Calculated properties

Q: What does r²SCAN give for the (213) surface of LiAu2Cd (space group I-4m2)?
A: The surface energy σ is 0.84 J/m2.

Q: What does r2SCAN+rVV10 give for the (100) face of SrCaSn (space group Pnma)?
A: The surface energy σ is 0.74 J/m2.